DFT results

amorphous InGaO_x (In/Ga = 1/2), In atom (with a share of the trapped electrons; neighbours O at 2.08, 2.23, 2.41 and 2.45 Å; nearest metal Ga at 2.70 Å; 1.87 Å from the defect) at an O vacancy (charge 0; the missing O was bonded to 1 In and 2 Ga; nearest metals Ga at 1.5 Å, In at 1.9 Å, Ga at 2.4 Å, In at 3.2 Å and Ga at 3.6 Å) | r²SCAN (remark: such values missed their lab check, which had only other elements; a learned potential made the glass) | ¹¹⁵In C_Q -364 MHz | quadrupole asymmetry parameter η 0.37
low-density amorphous InGaZnO4 (5.53 g/cm³), In atom (bonded to 6 O; 3.23 Å from the defect) at interstitial H (charge +1; as a hydroxyl; nearest metals In at 2.5 Å, In at 2.6 Å, Ga at 2.9 Å, In at 3.2 Å and In at 3.5 Å) | r²SCAN (remark: such values missed their lab check, which had only other elements; a learned potential made the glass) | ¹¹⁵In C_Q 202 MHz | quadrupole asymmetry parameter η 0.77
amorphous InGaO_x (In/Ga = 1/5), In atom (bonded to 6 O at 2.05 to 2.55 Å), pristine structure from quench run 3 | LAK on r2SCAN geometries (remark: such values missed their lab check, which had only other elements; a learned potential made the glass) | ¹¹⁵In C_Q 250 MHz
amorphous InZnO_x (In/Zn = 5/1), In atom (bonded to 5 O; 2.75 Å from the defect) at interstitial H (charge +1; as a hydroxyl; nearest metals In at 2.6 Å, In at 2.8 Å, In at 2.9 Å, In at 2.9 Å and In at 3.1 Å) | HSE06 on r2SCAN geometries (remark: such values missed their lab check, which had only other elements; a learned potential made the glass) | ¹¹⁵In C_Q 303 MHz
amorphous indium gallium zinc oxide with an atomic ratio of In:Ga:Zn = 3:2:1, In atom (bonded to 5 O; to 6 O without the defect; 3.89 Å from the defect) at an O vacancy (charge 0; the missing O was bonded to 1 In, 1 Ga and 1 Zn; nearest metals Zn at 1.6 Å, Ga at 1.6 Å, In at 2.2 Å, Ga at 3.2 Å and Ga at 3.7 Å) | HSE06 on r2SCAN geometries (remark: such values missed their lab check, which had only other elements; a learned potential made the glass; the sign means little, as η is near 1) | ¹¹⁵In C_Q -226 MHz
amorphous InGaO_x (In/Ga = 2/1), In atom (bonded to 6 O; to 5 O without the defect; 2.65 Å from the defect) at interstitial H (charge +1; as a hydroxyl; nearest metals In at 2.5 Å, In at 2.6 Å, In at 2.8 Å, Ga at 2.9 Å and In at 3.0 Å) | LAK on r2SCAN geometries (remark: such values missed their lab check, which had only other elements; a learned potential made the glass; includes a lasting rearrangement of the glass) | ¹¹⁵In C_Q -209 MHz
amorphous In-Ga-Zn oxide (In:Ga:Zn = 2:1:2), In atom (bonded to 5 O; 3.74 Å from the defect) at interstitial H (charge -1; as a hydroxyl; nearest metals Zn at 2.4 Å, Zn at 2.5 Å, In at 2.7 Å, In at 2.9 Å and In at 3.0 Å) | LAK on r2SCAN geometries (remark: such values missed their lab check, which had only other elements; a learned potential made the glass; it may ionize in a larger cell; metals trap two of the electrons, and in HSE06 such forms are almost never as stable as charge +1; includes a lasting rearrangement of the glass) | ¹¹⁵In C_Q 246 MHz
amorphous indium gallium zinc oxide with an atomic ratio of In:Ga:Zn = 10:1:1, In atom (bonded to 6 O at 2.12 to 2.27 Å), pristine structure from quench run 6 | LAK on r2SCAN geometries (remark: such values missed their lab check, which had only other elements; a learned potential made the glass) | ¹¹⁵In C_Q 182 MHz
amorphous InZnO_x (In/Zn = 1/2), In atom (bonded to 5 O at 2.09 to 2.19 Å), pristine structure from quench run 4 | LAK on r2SCAN geometries (remark: such values missed their lab check, which had only other elements; a learned potential made the glass) | ¹¹⁵In C_Q 298 MHz
amorphous In-Ga-Zn oxide (In:Ga:Zn = 4:1:1), In atom (bonded to 6 O; 3.27 Å from the defect) at interstitial H (charge -1; as H on metal; nearest metals Ga at 1.6 Å, In at 2.0 Å, In at 3.1 Å, In at 3.3 Å and In at 3.4 Å) | r²SCAN (remark: such values missed their lab check, which had only other elements; a learned potential made the glass; usually not the lowest form at this charge; includes a lasting rearrangement of the glass) | ¹¹⁵In C_Q -140 MHz | quadrupole asymmetry parameter η 0.39
amorphous In-Ga-Zn oxide (In:Ga:Zn = 2:3:1), In atom (with a share of the trapped electrons; neighbours O at 2.14, 2.15 and 2.17 Å; nearest metal Ga at 2.69 Å; 1.69 Å from the defect) at an O vacancy (charge 0; the missing O was bonded to 1 In and 2 Ga; nearest metals Ga at 1.6 Å, In at 1.7 Å, Ga at 2.8 Å, Ga at 3.2 Å and Ga at 3.6 Å) | HSE06 on r2SCAN geometries (remark: such values missed their lab check, which had only other elements; a learned potential made the glass; includes a lasting rearrangement of the glass) | ¹¹⁵In C_Q -357 MHz | quadrupole asymmetry parameter η 0.21
amorphous In-Ga-Zn oxide (In:Ga:Zn = 3:1:1), In atom (bonded to 6 O; 2.88 Å from the defect) at interstitial H (charge -1; as H on metal; nearest metals In at 1.7 Å, Ga at 2.4 Å, Ga at 2.9 Å, In at 2.9 Å and In at 3.2 Å) | LAK on r2SCAN geometries (remark: such values missed their lab check, which had only other elements; a learned potential made the glass; usually not the lowest form at this charge) | ¹¹⁵In C_Q 275 MHz
amorphous InZnO_x (In/Zn = 2/1), In atom (neighbours O at 2.11, 2.20, 2.20 and 2.23 Å; H at 1.80 Å; nearest metal In at 3.14 Å; 1.8 Å from the defect) at an O vacancy holding one H (charge +1; as H on metal; the missing O was bonded to 3 In and 1 Zn; nearest metals In at 2.3 Å, In at 2.4 Å, In at 2.4 Å, Zn at 2.7 Å and In at 2.9 Å) | LAK on r2SCAN geometries (remark: such values missed their lab check, which had only other elements; a learned potential made the glass; the structure isn't a minimum in HSE06; includes a lasting rearrangement of the glass) | ¹¹⁵In C_Q -233 MHz | quadrupole asymmetry parameter η 0.30
amorphous InGaO_x (In/Ga = 1/1), In atom (bonded to 5 O; 3.78 Å from the defect) at interstitial H (charge -1; as H on metal; nearest metals In at 1.7 Å, Ga at 2.7 Å, In at 2.8 Å, Ga at 2.8 Å and Ga at 3.4 Å) | LAK on r2SCAN geometries (remark: such values missed their lab check, which had only other elements; a learned potential made the glass; usually not the lowest form at this charge) | ¹¹⁵In C_Q 143 MHz
amorphous In-Ga-Zn oxide (In:Ga:Zn = 1:4:1), In atom (with a share of the trapped electrons; neighbours O at 2.08, 2.17 and 2.19 Å; nearest metal Ga at 2.67 Å; 1.57 Å from the defect) at an O vacancy (charge 0; the missing O was bonded to 1 In, 1 Ga and 1 Zn; nearest metals Ga at 1.5 Å, In at 1.6 Å, Zn at 2.2 Å, Ga at 3.3 Å and Ga at 3.6 Å) | r²SCAN (remark: such values missed their lab check, which had only other elements; a learned potential made the glass) | ¹¹⁵In C_Q -337 MHz | quadrupole asymmetry parameter η 0.48
amorphous indium gallium zinc oxide with an atomic ratio of In:Ga:Zn = 5:1:3, In atom (bonded to 5 O; to 6 O without the defect; 2.17 Å from the defect) at an O vacancy (charge +2; the missing O was bonded to 1 In and 3 Zn; nearest metals Zn at 2.2 Å, In at 2.2 Å, Zn at 2.3 Å, Zn at 2.3 Å and In at 2.8 Å) | LAK on r2SCAN geometries (remark: such values missed their lab check, which had only other elements; a learned potential made the glass) | ¹¹⁵In C_Q 154 MHz
amorphous indium gallium zinc oxide with an atomic ratio of In:Ga:Zn = 2:1:3, In atom (bonded to 5 O and 1 H; to 6 O without the defect; 2.03 Å from the defect) at an O vacancy holding one H (charge +1; as H on metal; the missing O was bonded to 2 In and 1 Ga; nearest metals In at 2.1 Å, In at 2.3 Å, Ga at 2.7 Å, Zn at 3.0 Å and Ga at 3.2 Å) | r²SCAN (remark: such values missed their lab check, which had only other elements; a learned potential made the glass; includes a lasting rearrangement of the glass; the sign means little, as η is near 1) | ¹¹⁵In C_Q -199 MHz | quadrupole asymmetry parameter η 0.98
amorphous indium gallium zinc oxide with an atomic ratio of In:Ga:Zn = 1:1:2, In atom (bonded to 6 O at 2.13 to 2.42 Å), pristine structure from quench run 7 | LAK on r2SCAN geometries (remark: such values missed their lab check, which had only other elements; a learned potential made the glass) | ¹¹⁵In C_Q 148 MHz
amorphous In2O3, In atom (bonded to 6 O at 2.09 to 2.43 Å), defect-free, quenched sample 5 | r2SCAN with semicore states (remark: such values missed their lab check, which had only other elements; a learned potential made the glass) | ¹¹⁵In C_Q -218 MHz
amorphous InGaO_x (In/Ga = 3/1), In atom (bonded to 6 O; 3.30 Å from the defect) at an O vacancy (charge +2; the missing O was bonded to 3 In and 1 Ga; nearest metals In at 1.9 Å, In at 2.2 Å, Ga at 2.4 Å, In at 2.6 Å and In at 3.3 Å) | LAK on r2SCAN geometries (remark: such values missed their lab check, which had only other elements; a learned potential made the glass) | ¹¹⁵In C_Q 296 MHz
amorphous indium gallium zinc oxide with an atomic ratio of In:Ga:Zn = 1:3:6, In atom (bonded to 5 O and 1 H; to 6 O without the defect; 2.30 Å from the defect) at an O vacancy holding one H (charge +1; as H on metal; the missing O was bonded to 3 In and 1 Zn; nearest metals In at 2.2 Å, In at 2.5 Å, Zn at 2.5 Å, In at 2.5 Å and In at 3.0 Å) | r²SCAN (remark: such values missed their lab check, which had only other elements; a learned potential made the glass; the sign means little, as η is near 1) | ¹¹⁵In C_Q 188 MHz | quadrupole asymmetry parameter η 0.92
amorphous In-Zn oxide (In:Zn = 1:3), In atom (bonded to 4 O and 1 H; to 5 O without the defect; 1.87 Å from the defect) at interstitial H (charge -1; as H on metal; nearest metals Zn at 1.6 Å, In at 1.9 Å, Zn at 2.7 Å, Zn at 3.0 Å and Zn at 3.1 Å) | LAK on r2SCAN geometries (remark: such values missed their lab check, which had only other elements; a learned potential made the glass; usually not the lowest form at this charge) | ¹¹⁵In C_Q -51 MHz
amorphous indium gallium zinc oxide with an atomic ratio of In:Ga:Zn = 3:1:2, In atom (bonded to 5 O; 3.05 Å from the defect) at an O vacancy (charge +2; the missing O was bonded to 2 In and 1 Zn; nearest metals Zn at 2.2 Å, In at 2.6 Å, In at 2.6 Å, Zn at 2.9 Å and In at 3.1 Å) | r²SCAN (remark: such values missed their lab check, which had only other elements; a learned potential made the glass) | ¹¹⁵In C_Q 204 MHz | quadrupole asymmetry parameter η 0.45
amorphous indium gallium zinc oxide with an atomic ratio of In:Ga:Zn = 5:1:6, In atom (bonded to 5 O; 3.99 Å from the defect) at an O vacancy (charge 0; the missing O was bonded to 2 In and 2 Zn; nearest metals In at 1.7 Å, Zn at 1.7 Å, In at 2.4 Å, Zn at 2.7 Å and Zn at 3.1 Å) | HSE06 on r2SCAN geometries (remark: such values missed their lab check, which had only other elements; a learned potential made the glass) | ¹¹⁵In C_Q 123 MHz
amorphous indium gallium zinc oxide with an atomic ratio of In:Ga:Zn = 1:2:1, In atom (bonded to 5 O; 3.03 Å from the defect) at an O vacancy holding two H (charge +2; as one H on metal and a hydroxyl; the missing O was bonded to 2 In, 1 Ga and 1 Zn; nearest metals Zn at 2.0 Å, In at 2.2 Å, In at 2.3 Å, Ga at 2.5 Å and In at 3.4 Å) | HSE06 on r2SCAN geometries (remark: such values missed their lab check, which had only other elements; a learned potential made the glass) | ¹¹⁵In C_Q -251 MHz
amorphous InZnO_x (In/Zn = 1/5), In atom (bonded to 5 O at 2.07 to 2.26 Å), pristine structure from quench run 6 | LAK on r2SCAN geometries (remark: such values missed their lab check, which had only other elements; a learned potential made the glass) | ¹¹⁵In C_Q -154 MHz